Relaxed structures from a DFT study of these cases:
- an O vacancy with added 2 F near the interface of nitrided SiO2 on the polar faces of 4H-SiC
- an O vacancy near the interface of nitrided SiO2 on the polar faces of 4H-SiC

They can include metastable forms and reference structures, such as a clean host or a free molecule. Learned potentials proposed many of the starting structures, and made any amorphous part.

A periodic cell (C83F2H3N13O61Si122, charge -2), relaxed in r2SCAN:
284
Lattice="11.0972 0 0 -0.4268 11.089 0 -0.4669 -0.38 26.8402" pbc="T T T"
Si 5.917 4.802 0.529
C 8.006 0.692 0.569
C 2.053 2.052 0.72
C 6.346 6.573 0.709
C 3.337 7.28 0.72
C 0.228 7.937 0.701
C 10.153 2.924 0.832
N 5.041 1.381 0.935
N 4.201 4.284 0.888
C 1.24 5.054 0.881
N 8.395 8.791 0.893
N 5.432 9.556 0.885
N 2.479 10.244 0.948
N 10.568 10.96 0.912
N 7.17 3.585 1.002
N 9.268 5.804 1.013
Si 9.751 1.123 1.327
Si 7.974 7.033 1.331
Si 5.113 7.773 1.282
Si 2.032 8.535 1.33
Si 10.05 9.273 1.306
Si 7.122 9.993 1.262
Si 1.604 0.315 1.37
Si 6.713 1.925 1.383
Si 3.805 2.615 1.354
Si 0.79 3.329 1.439
Si 3 5.501 1.425
Si 4.182 10.747 1.373
Si 8.787 4.131 1.471
Si -0.152 6.236 1.48
C 9.704 1.125 3.233
C 5.005 7.783 3.227
C 2.015 8.492 3.234
C 10.147 9.232 3.223
C 7.148 10.023 3.201
C 1.602 0.374 3.261
C 6.733 1.854 3.267
C 3.738 2.6 3.256
C 0.77 3.33 3.308
C 8.857 4.084 3.33
C 2.912 5.557 3.298
C -0.098 6.283 3.331
C 8.003 7.051 3.264
C 4.162 10.735 3.264
C 5.875 4.822 3.426
Si 8.853 10.477 3.849
Si 6.299 0.14 3.881
Si 3.315 0.88 3.884
Si 0.321 1.601 3.887
Si 8.423 2.355 3.899
Si 5.461 3.141 3.885
Si 2.486 3.832 3.91
Si 10.563 4.557 3.93
Si 7.53 5.323 3.903
Si 4.644 6.036 3.889
Si 1.62 6.776 3.9
Si 9.69 7.526 3.895
Si 6.716 8.276 3.852
Si 3.74 8.997 3.865
Si 0.742 9.73 3.871
C 6.293 0.129 5.794
C 3.304 0.873 5.792
C 0.316 1.604 5.788
C 8.427 2.348 5.801
C 5.443 3.066 5.81
C 2.468 3.832 5.807
C 10.572 4.565 5.817
C 7.596 5.329 5.822
C 4.58 6.076 5.815
C 1.603 6.789 5.803
C 9.706 7.535 5.799
C 6.713 8.275 5.782
C 3.722 9.008 5.787
C 0.743 9.734 5.779
C 8.852 10.476 5.766
Si 1.598 0.368 6.391
Si 9.702 1.108 6.392
Si 6.715 1.855 6.416
Si 3.75 2.596 6.41
Si 0.757 3.334 6.405
Si 8.848 4.089 6.405
Si 5.868 4.822 6.373
Si 2.897 5.567 6.412
Si -0.112 6.303 6.403
Si 7.997 7.041 6.414
Si 5.005 7.779 6.411
Si 2.024 8.51 6.415
Si 10.132 9.252 6.403
Si 7.142 9.988 6.401
Si 4.155 10.728 6.406
C 1.596 0.363 8.286
C 9.702 1.101 8.284
C 6.72 1.858 8.32
C 3.74 2.6 8.303
C 0.747 3.333 8.301
C 8.841 4.084 8.292
C 5.859 4.819 8.305
C 2.884 5.559 8.306
C -0.122 6.306 8.295
C 7.993 7.046 8.324
C 5.004 7.78 8.321
C 2.015 8.509 8.328
C 10.13 9.258 8.313
C 7.139 9.993 8.31
C 4.151 10.727 8.318
Si -0.106 -0.109 8.93
Si 7.997 0.627 8.933
Si 5.008 1.366 8.936
Si 2.045 2.078 8.888
Si 10.103 2.836 8.869
Si 7.138 3.594 8.927
Si 4.158 4.327 8.938
Si 1.173 5.093 8.89
Si 9.276 5.803 8.929
Si 6.281 6.542 8.934
Si 0.302 8.019 8.948
Si 8.422 8.769 8.938
Si 5.432 9.494 8.943
Si 2.441 10.233 8.949
Si 3.3 7.277 8.951
C 10.092 2.833 10.728
C -0.104 -0.099 10.848
C 7.996 0.631 10.841
C 4.998 1.364 10.842
C 2.048 2.067 10.759
C 7.143 3.597 10.837
C 1.168 5.104 10.762
C 9.277 5.8 10.843
C 6.28 6.544 10.845
C 8.421 8.778 10.843
C 4.152 4.328 10.861
C 3.284 7.27 10.871
C 0.284 8.016 10.869
C 5.421 9.485 10.855
C 2.429 10.227 10.873
Si 0.737 3.333 11.158
Si 9.715 1.142 11.44
Si 6.706 1.872 11.44
Si 8.869 4.063 11.439
Si 7.993 7.046 11.437
Si 1.594 0.392 11.5
Si 3.71 2.6 11.459
Si 5.869 4.821 11.474
Si 2.849 5.54 11.487
Si -0.118 6.275 11.489
Si 4.991 7.751 11.492
Si 1.989 8.494 11.49
Si 10.123 9.279 11.479
Si 7.127 9.998 11.456
Si 4.145 10.724 11.461
C 0.735 3.328 12.887
C 9.728 1.17 13.349
C 6.687 1.882 13.316
C 7.997 7.057 13.31
C 3.69 2.61 13.376
C 8.901 4.051 13.373
C 5.903 4.831 13.397
C 2.824 5.503 13.436
C 4.968 7.723 13.425
C 1.966 8.484 13.384
C 10.112 9.312 13.399
C 7.114 10.007 13.351
C 4.137 10.708 13.359
C 1.591 0.415 13.502
C -0.131 6.253 13.455
Si 6.257 0.157 13.943
Si 0.36 1.838 13.909
Si 8.407 2.358 13.934
Si 2.215 3.736 13.897
Si -0.375 4.383 13.91
Si 7.656 5.331 13.929
Si 3.682 8.981 13.939
Si 3.333 0.886 14.001
Si 5.424 3.127 13.988
Si 9.672 7.583 13.966
Si 6.698 8.263 13.977
Si 8.805 10.554 13.956
Si 4.551 5.963 14.055
Si 1.563 6.73 14.087
Si 0.716 9.744 14.079
C 0.738 3.303 15.209
H 6.709 8.257 15.459
O 3.631 0.966 15.629
O 8.384 2.191 15.579
O 7.918 5.462 15.553
O 3.479 8.936 15.567
O 8.552 10.74 15.599
N 6.298 0.402 15.69
O 4.544 5.679 15.701
N 9.484 7.786 15.682
N 5.379 3.101 15.754
N 0.728 9.429 15.836
N 1.613 6.791 15.873
Si 7.914 0.754 16.203
Si 5.054 1.457 16.279
H 0.725 3.278 16.299
Si 2.123 8.43 16.304
Si 8.947 6.336 16.445
Si 4.999 4.491 16.731
O 10.317 5.455 16.71
Si 10.458 8.786 16.709
Si 0.579 6.258 17.179
O 6.084 5.18 17.736
O 0.008 7.689 17.731
O 7.88 0.874 17.784
O 3.889 3.912 17.809
O 8.172 6.786 17.764
O 2.587 8.398 17.833
O 9.74 9.69 17.846
O 4.883 1.489 17.89
Si 6.823 6.369 18.544
O 1.102 5.656 18.613
Si 3.956 2.558 18.71
O 5.902 7.696 18.707
O 0.216 0.672 18.832
O 2.463 1.975 18.896
Si 9.963 10.481 19.235
Si 7.569 0.396 19.29
O 2.01 10.416 19.326
O 5.972 10.355 19.339
Si 2.425 8.852 19.362
Si 1.675 0.742 19.542
O 8.946 -0.251 19.79
Si 5.488 8.851 19.774
O 7.367 5.846 19.963
Si 0.595 6.395 20.014
O 3.894 8.801 20.024
O 7.363 1.747 20.146
O 10.049 6.231 20.089
O 1.366 7.849 20.081
O 4.595 2.72 20.165
O -0.419 9.842 20.579
Si 8.729 5.553 20.792
O 8.808 3.921 20.922
O 1.41 0.882 21.144
O 6.203 8.467 21.162
Si 7.807 2.721 21.381
O 1.063 5.673 21.375
Si 5.013 2.527 21.709
Si 0.182 10.719 21.838
O 6.399 3.358 21.913
F 4.486 5.925 22.032
O 5.408 1.018 22.16
O 8.539 6.194 22.248
O 7.621 10.394 22.173
O 8.541 1.839 22.523
Si 6.604 9.202 22.535
O 3.731 2.912 22.592
O 10.502 0.143 22.757
O 1.23 9.941 22.793
Si 8.935 0.346 23.028
Si 1.098 5.714 22.988
O 5.317 9.809 23.278
O 1.533 4.214 23.386
O 2.12 6.836 23.511
O 7.299 8.146 23.491
Si 5.27 0.225 23.575
Si 4.843 5.898 23.584
Si 7.697 6.597 23.564
O 6.412 5.641 23.676
O -0.284 6.082 23.715
Si 2.943 3.579 23.834
O 3.71 0.19 23.908
Si 2.008 10.341 24.176
O 3.898 4.795 24.262
O 4.482 7.315 24.272
O 8.6 -0.003 24.581
O 6.138 0.862 24.792
Si 2.938 7.476 24.751
O 8.555 6.492 24.901
O 2.504 9.009 24.908
O 2.569 2.537 25.003
O 1.481 0.114 25.136
O -0.085 2.117 25.224
Si 10.059 6.017 25.152
O 8.274 2.343 25.361
O 9.973 4.432 25.482
Si 7.593 0.856 25.558
Si 1.397 1.638 25.702
F 5.549 3.988 25.818
Si 9.724 2.882 25.867
O 2.678 6.679 26.124
O -0.281 7.114 26.116
H 0.813 4.676 26.63

A periodic cell (C83F2H3N13O61Si122, charge -1, net moment 1 μB), relaxed in r2SCAN:
284
Lattice="11.0972 0 0 -0.4268 11.089 0 -0.4669 -0.38 26.8402" pbc="T T T"
Si 5.911 4.768 0.523
C 8.001 0.681 0.565
C 2.048 2.049 0.712
C 3.332 7.277 0.72
C 0.222 7.932 0.692
C 10.147 2.921 0.828
C 6.332 6.528 0.843
N 5.036 1.369 0.931
N 4.213 4.273 0.9
C 1.241 5.05 0.875
N 8.388 8.773 0.896
N 5.429 9.54 0.888
N 2.474 10.24 0.945
N 10.562 10.956 0.908
N 7.15 3.576 1.023
N 9.265 5.801 1.019
Si 9.746 1.119 1.323
Si 3.796 2.597 1.345
Si 5.082 7.791 1.319
Si 2.023 8.535 1.327
Si 10.052 9.27 1.303
Si 7.12 9.987 1.263
Si 1.599 0.313 1.363
Si 6.708 1.901 1.378
Si 0.787 3.324 1.432
Si 2.995 5.499 1.42
Si 8.006 7.034 1.371
Si 4.172 10.74 1.369
Si 8.788 4.123 1.468
Si -0.146 6.234 1.476
C 9.703 1.127 3.229
C 3.736 2.6 3.246
C 5.001 7.797 3.242
C 2.013 8.494 3.231
C 10.147 9.236 3.219
C 7.148 10.023 3.2
C 1.6 0.376 3.255
C 6.733 1.85 3.261
C 0.77 3.33 3.302
C 8.859 4.085 3.326
C 2.911 5.559 3.292
C -0.097 6.284 3.327
C 8.012 7.062 3.282
C 4.16 10.736 3.26
C 5.883 4.845 3.438
Si 6.297 0.136 3.885
Si 3.31 0.878 3.884
Si 0.32 1.602 3.887
Si 8.426 2.352 3.901
Si 5.453 3.109 3.875
Si 2.482 3.832 3.91
Si 10.57 4.558 3.93
Si 7.575 5.341 3.913
Si 4.614 6.072 3.896
Si 1.617 6.781 3.901
Si 9.705 7.536 3.906
Si 6.719 8.288 3.867
Si 3.728 9.011 3.877
Si 0.742 9.734 3.871
Si 8.854 10.48 3.852
C 6.292 0.135 5.791
C 3.306 0.878 5.787
C 0.316 1.607 5.784
C 8.429 2.35 5.796
C 5.447 3.088 5.792
C 2.466 3.835 5.8
C 10.57 4.568 5.812
C 7.587 5.329 5.817
C 4.588 6.072 5.808
C 1.605 6.791 5.8
C 9.709 7.538 5.801
C 6.713 8.281 5.784
C 3.72 9.012 5.788
C 0.743 9.737 5.776
C 8.852 10.478 5.764
Si 1.598 0.371 6.394
Si 9.705 1.109 6.395
Si 6.719 1.86 6.414
Si 3.747 2.602 6.407
Si 0.755 3.335 6.408
Si 8.851 4.087 6.408
Si 5.869 4.828 6.402
Si 2.893 5.566 6.414
Si -0.11 6.305 6.409
Si 7.999 7.05 6.42
Si 5.007 7.786 6.417
Si 2.022 8.514 6.421
Si 10.134 9.257 6.41
Si 7.143 9.995 6.407
Si 4.154 10.733 6.412
C 1.597 0.366 8.283
C 9.702 1.105 8.281
C 6.718 1.863 8.312
C 3.744 2.605 8.294
C 0.749 3.337 8.296
C 8.841 4.089 8.287
C 5.86 4.823 8.309
C 2.887 5.563 8.301
C -0.121 6.309 8.293
C 7.994 7.048 8.321
C 5.004 7.781 8.317
C 2.015 8.512 8.326
C 10.131 9.261 8.311
C 7.139 9.996 8.309
C 4.15 10.73 8.316
Si -0.105 -0.105 8.934
Si 7.997 0.631 8.934
Si 5.008 1.369 8.938
Si 2.046 2.081 8.888
Si 10.105 2.839 8.87
Si 7.141 3.596 8.933
Si 4.157 4.329 8.943
Si 1.174 5.096 8.893
Si 9.278 5.806 8.933
Si 6.283 6.547 8.941
Si 8.423 8.774 8.941
Si 5.431 9.497 8.946
Si 3.299 7.281 8.956
Si 0.302 8.022 8.953
Si 2.44 10.236 8.953
C 10.093 2.837 10.725
C -0.103 -0.096 10.846
C 7.996 0.635 10.837
C 4.999 1.368 10.839
C 2.05 2.07 10.754
C 7.145 3.599 10.835
C 1.17 5.108 10.759
C 9.277 5.802 10.842
C 6.281 6.547 10.844
C 8.422 8.781 10.841
C 4.153 4.33 10.858
C 3.285 7.273 10.869
C 0.285 8.019 10.867
C 5.421 9.486 10.852
C 2.429 10.23 10.87
Si 0.738 3.336 11.159
Si 9.715 1.145 11.442
Si 6.707 1.875 11.442
Si 8.87 4.066 11.443
Si 7.995 7.049 11.44
Si 1.595 0.396 11.503
Si 3.711 2.603 11.461
Si 5.87 4.824 11.477
Si 2.85 5.542 11.49
Si -0.117 6.278 11.493
Si 4.991 7.754 11.495
Si 1.989 8.497 11.492
Si 10.123 9.282 11.482
Si 7.127 10.001 11.458
Si 4.146 10.727 11.463
C 0.735 3.33 12.886
C 9.728 1.173 13.347
C 6.688 1.885 13.314
C 7.998 7.059 13.308
C 7.114 10.01 13.348
C 3.69 2.613 13.373
C 8.901 4.053 13.371
C 5.903 4.833 13.395
C 2.825 5.506 13.433
C 4.969 7.725 13.423
C 1.967 8.487 13.382
C 10.113 9.314 13.397
C 4.138 10.711 13.356
C 1.592 0.417 13.498
C -0.13 6.255 13.453
Si 6.258 0.159 13.944
Si 0.361 1.841 13.909
Si 8.407 2.36 13.937
Si 2.216 3.738 13.897
Si -0.373 4.386 13.912
Si 7.657 5.334 13.931
Si 3.683 8.984 13.939
Si 3.333 0.888 14
Si 5.425 3.129 13.989
Si 9.673 7.585 13.968
Si 6.699 8.265 13.978
Si 8.805 10.556 13.957
Si 4.551 5.965 14.056
Si 1.565 6.733 14.087
Si 0.717 9.746 14.08
C 0.739 3.304 15.207
H 6.709 8.261 15.46
O 3.631 0.967 15.625
O 8.384 2.192 15.579
O 7.918 5.464 15.551
O 3.479 8.94 15.565
O 8.552 10.742 15.597
N 6.299 0.404 15.688
O 4.544 5.679 15.698
N 9.483 7.788 15.681
N 5.379 3.102 15.753
N 0.728 9.431 15.833
N 1.616 6.794 15.869
Si 7.914 0.755 16.205
Si 5.054 1.458 16.278
H 0.725 3.279 16.297
Si 2.125 8.434 16.305
Si 8.949 6.337 16.446
Si 4.999 4.492 16.732
O 10.321 5.456 16.701
Si -0.639 8.787 16.709
Si 0.582 6.258 17.175
O 6.085 5.181 17.733
O 0.01 7.689 17.728
O 7.879 0.873 17.786
O 3.888 3.911 17.807
O 8.176 6.784 17.766
O 2.589 8.4 17.832
O 9.74 9.691 17.844
O 4.881 1.488 17.888
Si 6.825 6.368 18.543
O 1.107 5.654 18.607
Si 3.956 2.558 18.709
O 5.905 7.695 18.707
O 0.219 0.67 18.837
O 2.465 1.976 18.906
Si 9.964 10.479 19.235
Si 7.571 0.394 19.292
O 2.014 10.415 19.331
O 5.975 10.353 19.345
Si 2.427 8.851 19.362
Si 1.678 0.74 19.546
O 8.949 -0.25 19.794
Si 5.489 8.847 19.774
O 7.366 5.842 19.963
Si 0.598 6.394 20.005
O 3.896 8.796 20.027
O 10.052 6.225 20.081
O 1.369 7.846 20.08
O 7.364 1.743 20.152
O 4.606 2.721 20.16
O -0.419 9.834 20.578
Si 8.733 5.551 20.783
O 8.807 3.92 20.928
O 1.412 0.874 21.151
O 6.201 8.46 21.166
Si 7.809 2.719 21.384
O 1.063 5.669 21.369
Si 5.014 2.515 21.702
Si 0.183 10.708 21.835
O 6.399 3.345 21.926
F 4.464 5.933 22.017
O 5.403 1.004 22.156
O 8.549 6.2 22.24
O 7.613 10.398 22.174
O 8.549 1.84 22.529
Si 6.603 9.199 22.533
O 3.724 2.893 22.582
O 10.504 0.128 22.762
O 1.228 9.927 22.796
Si 8.939 0.343 23.021
Si 1.095 5.706 22.978
O 5.318 9.799 23.289
O 1.528 4.206 23.382
Si 7.698 6.598 23.545
O 2.118 6.823 23.517
O 7.307 8.15 23.494
Si 5.265 0.214 23.569
Si 4.837 5.892 23.561
O 6.408 5.648 23.651
O -0.285 6.075 23.712
Si 2.94 3.568 23.816
O 3.708 0.179 23.917
O 3.905 4.778 24.246
Si 2.005 10.329 24.174
O 4.484 7.299 24.283
O 8.605 -0.001 24.581
Si 2.936 7.469 24.748
O 6.131 0.858 24.793
O 8.542 6.476 24.897
O 2.498 8.998 24.917
O 2.567 2.538 25.001
O 1.48 0.105 25.138
Si 10.052 6.013 25.14
O -0.092 2.111 25.222
O 8.259 2.345 25.373
Si 7.589 0.85 25.543
O 9.969 4.432 25.494
Si 1.395 1.632 25.686
F 5.595 4.065 25.804
Si 9.718 2.878 25.858
O 2.695 6.668 26.13
O -0.288 7.108 26.112
H 0.812 4.674 26.624

A periodic cell (C83F2H3N13O61Si122, charge +2), relaxed in r2SCAN:
284
Lattice="11.0972 0 0 -0.4268 11.089 0 -0.4669 -0.38 26.8402" pbc="T T T"
C 7.99 0.707 0.538
C 2.031 2.063 0.708
C 3.325 7.293 0.674
C 0.236 7.943 0.657
C 10.135 2.941 0.796
C 6.344 6.566 0.789
N 5.014 1.387 0.917
C 1.229 5.06 0.853
N 8.393 8.799 0.886
N 5.417 9.576 0.872
N 2.464 10.263 0.937
N 10.555 10.979 0.893
N 7.106 3.62 0.958
N 4.203 4.291 0.954
N 9.261 5.835 1.007
Si 7.118 10.023 1.24
Si 1.587 0.336 1.347
Si 9.733 1.142 1.293
Si 6.691 1.91 1.332
Si 3.763 2.595 1.338
Si 5.037 7.886 1.323
Si 2.015 8.569 1.306
Si 10.064 9.301 1.271
Si 4.15 10.773 1.349
Si 0.772 3.333 1.41
Si 8.788 4.14 1.417
Si 5.85 4.785 1.398
Si 2.958 5.518 1.406
Si 8.075 7.095 1.398
Si -0.141 6.25 1.451
C 1.589 0.385 3.244
C 9.694 1.138 3.205
C 6.72 1.867 3.232
C 3.722 2.602 3.246
C 5 7.79 3.22
C 2.009 8.501 3.21
C 10.142 9.242 3.196
C 7.14 10.036 3.18
C 4.152 10.745 3.245
C 0.755 3.341 3.284
C 8.84 4.096 3.29
C 5.865 4.845 3.279
C 2.893 5.571 3.282
C -0.108 6.293 3.307
C 7.988 7.067 3.276
Si 8.847 10.497 3.833
Si 6.285 0.154 3.868
Si 3.296 0.883 3.88
Si 0.307 1.614 3.872
Si 8.415 2.362 3.877
Si 5.433 3.104 3.88
Si 2.461 3.837 3.898
Si 10.555 4.567 3.909
Si 7.564 5.337 3.908
Si 4.59 6.072 3.896
Si 1.602 6.793 3.894
Si 9.702 7.546 3.895
Si 6.712 8.312 3.861
Si 3.716 9.026 3.867
Si 0.732 9.75 3.86
C 8.847 10.483 5.744
C 6.286 0.144 5.774
C 3.3 0.881 5.78
C 0.309 1.612 5.769
C 8.421 2.356 5.774
C 5.442 3.102 5.776
C 2.457 3.84 5.787
C 10.558 4.574 5.793
C 7.565 5.33 5.793
C 4.589 6.068 5.787
C 1.598 6.797 5.789
C 9.698 7.542 5.785
C 6.705 8.289 5.769
C 3.717 9.013 5.772
C 0.737 9.74 5.764
Si 1.593 0.375 6.389
Si 9.701 1.113 6.384
Si 6.717 1.865 6.406
Si 3.739 2.606 6.401
Si 0.748 3.339 6.397
Si 8.845 4.087 6.396
Si 5.863 4.827 6.412
Si 2.887 5.566 6.406
Si -0.116 6.305 6.402
Si 7.99 7.051 6.411
Si 5.005 7.787 6.411
Si 2.018 8.516 6.418
Si 10.129 9.26 6.403
Si 7.14 10.003 6.399
Si 4.152 10.735 6.407
C 1.59 0.371 8.274
C 9.695 1.111 8.266
C 6.711 1.871 8.299
C 3.739 2.612 8.284
C 0.741 3.344 8.281
C 8.833 4.097 8.272
C 5.854 4.829 8.303
C 2.884 5.57 8.288
C -0.128 6.316 8.282
C 7.987 7.052 8.305
C 4.997 7.785 8.305
C 2.01 8.518 8.317
C 10.125 9.267 8.299
C 7.133 10.003 8.296
C 4.145 10.735 8.306
Si -0.109 -0.102 8.934
Si 7.994 0.633 8.933
Si 5.006 1.37 8.939
Si 2.044 2.084 8.887
Si 10.102 2.841 8.864
Si 7.141 3.598 8.934
Si 4.155 4.333 8.946
Si 1.174 5.1 8.889
Si 9.277 5.808 8.933
Si 6.281 6.551 8.943
Si 8.421 8.776 8.939
Si 5.429 9.499 8.946
Si 3.297 7.284 8.957
Si 0.3 8.025 8.953
Si 2.439 10.239 8.955
C 2.049 2.075 10.749
C 10.086 2.844 10.714
C 1.167 5.117 10.749
C -0.107 -0.089 10.838
C 7.99 0.642 10.828
C 4.995 1.375 10.831
C 7.142 3.607 10.827
C 9.274 5.809 10.833
C 6.277 6.554 10.837
C 8.418 8.788 10.831
C 5.417 9.492 10.844
C 4.15 4.338 10.852
C 3.282 7.279 10.861
C 0.28 8.025 10.858
C 2.425 10.238 10.863
Si 0.727 3.35 11.159
Si 9.707 1.156 11.448
Si 7.989 7.06 11.447
Si 1.587 0.405 11.516
Si 6.699 1.887 11.451
Si 3.704 2.614 11.473
Si 8.864 4.077 11.451
Si 5.863 4.834 11.488
Si 2.842 5.552 11.5
Si -0.124 6.288 11.502
Si 4.984 7.763 11.505
Si 1.981 8.507 11.498
Si 10.117 9.292 11.489
Si 7.119 10.011 11.465
Si 4.138 10.738 11.472
C 0.74 3.331 12.882
C 9.728 1.177 13.342
C 6.688 1.892 13.312
C 7.999 7.066 13.305
C 7.113 10.015 13.345
C 3.693 2.621 13.371
C 8.906 4.055 13.366
C 5.907 4.839 13.393
C 2.827 5.51 13.43
C -0.126 6.257 13.447
C 4.97 7.73 13.42
C 1.969 8.491 13.374
C 10.114 9.319 13.392
C 4.14 10.719 13.353
C 1.593 0.421 13.494
Si 0.357 1.848 13.917
Si 8.404 2.367 13.949
Si 2.211 3.746 13.908
Si -0.373 4.393 13.926
Si 7.66 5.342 13.941
Si 3.68 8.993 13.946
Si 6.256 0.169 13.961
Si 3.333 0.897 14.016
Si 5.424 3.139 14.009
Si 9.672 7.595 13.98
Si 6.698 8.273 13.989
Si 8.802 10.562 13.966
Si 4.551 5.971 14.073
Si 1.564 6.743 14.101
Si 0.716 9.749 14.095
C 0.737 3.308 15.209
O 7.936 5.467 15.549
H 6.706 8.269 15.468
O 3.637 0.978 15.63
O 8.389 2.194 15.581
O 3.479 8.953 15.562
O 8.552 10.748 15.594
N 6.302 0.416 15.692
O 4.548 5.682 15.701
N 9.486 7.793 15.682
N 5.382 3.112 15.758
N 0.732 9.432 15.83
N 1.631 6.802 15.864
Si 7.92 0.759 16.224
Si 5.057 1.469 16.301
H 0.723 3.282 16.297
Si 2.133 8.441 16.321
Si 8.969 6.334 16.455
O 10.348 5.456 16.675
Si -0.634 8.79 16.722
Si 5.008 4.503 16.756
Si 0.602 6.255 17.181
O 6.108 5.19 17.733
O 0.026 7.687 17.721
O 7.89 0.87 17.797
O 3.896 3.92 17.816
O 8.206 6.776 17.773
O 2.603 8.399 17.837
O 9.746 9.697 17.845
O 4.893 1.505 17.904
O 1.144 5.645 18.595
Si 6.855 6.367 18.561
Si 3.969 2.575 18.738
O 5.942 7.697 18.711
O 0.25 0.658 18.845
O 2.488 1.976 18.94
Si 9.988 10.475 19.245
Si 7.597 0.396 19.314
O 2.04 10.406 19.343
Si 2.454 8.844 19.376
O 6.003 10.354 19.363
Si 1.703 0.731 19.567
O 8.978 -0.244 19.81
Si 5.516 8.845 19.78
O 7.411 5.834 19.971
Si 0.654 6.364 20.014
O 3.924 8.786 20.027
O 10.113 6.205 20.085
O 1.408 7.822 20.089
O 7.401 1.756 20.159
O 4.627 2.769 20.182
O -0.395 9.806 20.576
Si 8.784 5.556 20.788
O 8.859 3.93 20.96
O 1.43 0.847 21.173
O 6.209 8.442 21.177
Si 7.861 2.722 21.392
O 1.143 5.618 21.365
Si 5.066 2.532 21.71
Si 0.204 10.672 21.838
O 6.456 3.34 21.951
O 5.428 0.998 22.12
F 4.444 5.724 22.176
O 8.617 6.254 22.23
O 7.598 10.403 22.18
O 8.605 1.833 22.531
Si 6.595 9.198 22.536
O 3.821 2.907 22.656
O 10.524 0.071 22.776
O 1.248 9.894 22.811
Si 8.963 0.326 23.005
Si 1.206 5.713 22.967
O 5.306 9.795 23.296
Si 5.266 0.222 23.532
O 1.727 4.286 23.489
Si 7.763 6.635 23.531
O 2.177 6.886 23.485
O 7.298 8.163 23.516
O 6.523 5.621 23.674
Si 4.944 5.799 23.682
O -0.19 6.045 23.699
O 3.709 0.215 23.892
Si 3.093 3.564 23.924
Si 2.034 10.335 24.163
O 4.542 7.246 24.301
O 4.172 4.633 24.506
O 8.625 0.008 24.581
Si 3.001 7.503 24.711
O 6.127 0.878 24.768
O 8.634 6.558 24.877
O 2.591 9.032 24.93
O 2.62 2.519 25.066
Si 10.116 6.027 25.095
O 1.5 0.094 25.151
O -0.073 2.128 25.206
O 8.254 2.371 25.358
Si 7.589 0.868 25.489
O 9.973 4.458 25.499
Si 1.408 1.626 25.666
Si 9.725 2.895 25.811
O 2.711 6.693 26.109
O -0.225 7.119 26.102
F 5.979 6.126 26.217
H 0.803 4.679 26.603
